Calculated properties

compound & space group & functional & bulk modulus [GPa] \\
\hline
Mg1 O13 Sr4 V3 & #2 & r2SCAN+U & 55 \\